## Y2Zr4Pt5Rh [I4/mmm]
rev-vdW-DF2 results
remark: doubtful: it includes the strain energy of another functional's geometry
mixing enthalpy with respect to P4/mmm YZr2Rh3 and P4/mmm YZr2Pt3: -8.590 meV/atom